crystal & system & functional & remark & algebraically smallest eigenvalue of Pij, the elastic dipole tensor, in the 0 charge state (positive if the crystal expands) [eV] & intermediate eigenvalue of the elastic dipole tensor in charge state 0 (positive for lattice expansion) [eV] & largest principal value of the elastic dipole tensor in charge state 0 (positive for lattice expansion) [eV] \\
\hline
4H-CSi & O_C-O_i, lowest-energy configuration for each charge state & DD-r²SCAN & not checked against measurements & 6.8 & 10.3 & 26.0 \\